According to PET-OMAD-S (machine-learned potential), TeSe3 (space group P4/mmm) (-0.8% uniaxial strain along [001]) has a volume of 24 Å³/atom.
At the PET-MAD-S 1.6+D3(BJ) (machine-learned potential) level, α-cristobalite SiO2 (space group P41212) (+2.4% biaxial strain in the (001) plane, other dimensions held) shows an energy relative to the unstrained cell of 3.062 meV/atom and a mean in-plane stress, positive in tension of 1.432 GPa.
At the PET-MAD-S 1.6 (machine-learned potential) level, C1 Si1 Zr2 (space group No. 59) (at 12 gigapascals) shows a volume of 15 Å³/atom.
According to MACE-MPA-0 (machine-learned potential), ordered In0.5Ga0.5Se0.25Te0.75 (space group No. 42) has a volume of 31 Å³/atom.
According to GGA-PBEsol, In3Al2As5 (space group Imm2) (remark: without LO-TO splitting) has a highest zone-center phonon frequency of 342 cm-1.
At the r²SCAN level, ordered HfPtS3.5Se0.5 (space group No. 8) shows a calculated smallest direct gap of 1.108 eV.
At the GGA-PBEsol level, Ge1 N4 Si2 Zn1 (space group No. 82) (-1% uniaxial strain parallel to [001]) shows a volume of 11 Å³/atom.
According to GGA-PBEsol, Co2 Cu3 Ni1 (space group No. 164) has a calculated band gap of 0.0 eV.
At the r²SCAN+D3(BJ) level, Hf2ZrTiO8 (space group I-4) (-1.2% biaxial strain in the (100) plane) shows a hole mass (harmonic mean over directions) of 1.688 m_e, an energy relative to the unstrained cell of 3.613 meV/atom and a mean in-plane stress, positive in tension of -4.994 GPa.
According to r²SCAN, a two-dimensional structure of Cd1 P2 S6 Sn1 has an ionization energy of 5.7 eV.
According to GFN1-xTB (tight binding), ordered Ge0.25Si0.75 (space group No. 160) ((0001)-plane biaxial strain: +3%) has a volume of 24 Å³/atom.
According to r²SCAN, YFeO3 (space group P63/mmc) (+4.5% biaxial strain in the (0001) plane) (remark: not the ground state) has a strain normal to the (0001) plane of -5.458 %.